brownmillerite Sr2In2O5 (No. 46)
functional: r²SCAN+rVV10
m*_DOS,e: 0.33 m₀
m*_DOS,h: 1.98 m₀
minimum CB to CB+1 separation ΔE_min around the CBM: 2.73 eV
m*_e along the lightest axis: 0.33 m₀
electron effective mass in the heaviest direction: 0.35 m₀
absolute CBM offset between spin channels: 0.00 eV